We ran r²SCAN on Cu3AsSe4 (I-42m) and found that its relative volume increase due to zero-point motion is 0.49 % of volume, its equilibrium volume at 300 K is 21.64 Å^3/atom, its ρ(300 K) is 5.58 g/cm3, its bulk modulus without zero-point or thermal effects is 68 GPa, its incompressibility at 0 K is 66 GPa and its incompressibility at 300 K is 65 GPa. As measured, Cu3AsSe4 (I-42m) has a density of 5.61 g/cm³.